Simulation summary

According to r²SCAN, Hf substituting for Sr in SrAgCu2Sb2 (P-3m1) (1 in 4) has a unit-cell parameter a of 4.408 angstrom, a c of 7.562 angstrom, a mean distance between the dopant and its 6 nearest neighbours of 3.061 angstrom and an atomic volume change ΔΩ/Ω0 of -4.343 %.